Computed values

Within GGA-PBEsol, the (100) surface plane of FeCoPt intermetallic [I4mm, No. 107] (slab thickness = 6.7 Å) is found to have a D(E) averaged from about 0.2 eV below to about 0.2 eV above EF of 0.956 states/eV per atom, a near-EF spin polarization of -53.55 % and a maximum atom-resolved spin moment of 2.935 μB.

W6Mo intermetallic [I4/mmm, No. 139] was studied in EAM (force field), where its elastic stiffness c44 equals 151.9 GPa, its Poisson's ratio (Voigt–Reuss–Hill average) equals 0.283, its speed of sound (longitudinal, polycrystalline) equals 5.292 km/s, its transverse elastic wave velocity in the polycrystal equals 2.913 km/s and its θD from the mean sound velocity equals 384.6 K.